compound, symmetry, method, wavelength (dip in reflectance) [nm], reflectance (dip in reflectance) [%]
hexagonal CaAgTl, "P-6m2, No. 187", r²SCAN, 640, 53
hexagonal TiTe, "P63/mmc, No. 194", r²SCAN, 390, 28
monoclinic Au4GaSn2Sb, "P2/m, No. 10", r²SCAN, 650, 78
rhombohedral YZr3Rh4, "R-3m, No. 166", r²SCAN, 410, 40
monoclinic V3WCr, "C2/m, No. 12", r²SCAN, 420, 54
Pt2ZnGa4, R-3m, r²SCAN, 430, 47
tetragonal LaFe2B2, "I4/mmm, No. 139", r²SCAN, 620, 42
Mg2Ni2Al, Immm, r²SCAN, 400, 48
tetragonal Sr2IrInC, "P4/mmm, No. 123", r²SCAN, 410, 37
hexagonal Y2Au3Al6, "P-62m, No. 189", r²SCAN, 630, 45
Y3ScAu2, Pmc21, r²SCAN, 400, 41
tetragonal Ca2Ni3CuP4, "P-4m2, No. 115", r²SCAN, 450, 26
cubic CaPt4Tl, "F-43m, No. 216", r²SCAN, 510, 54
rhombohedral Ca2IrZn, "R3m, No. 160", r2SCAN+rVV10, 580, 48
tetragonal WPd2Au, "P4/mmm, No. 123", r²SCAN, 520, 51
Y4Au2Zn, R-3m, r²SCAN, 440, 31
tetragonal Hf2Ir2Sn, "P4/mbm, No. 127", r²SCAN, 420, 47
orthorhombic Mg5PdIn6, "Immm, No. 71", r²SCAN, 690, 71
YHf4Ir5, P4/mmm, r²SCAN, 460, 35
1T-VS2, -, r2SCAN+rVV10, 410, 27
hexagonal SrPdGa, "P-6m2, No. 187", r²SCAN, 410, 36
YRhAu2, P4/mmm, r²SCAN, 530, 54
tetragonal Ag2HgSnTe4, "I-42m, No. 121", r2SCAN+rVV10, 550, 28
orthorhombic Ti4Mn3Ir, "Pmmm, No. 47", r²SCAN, 500, 51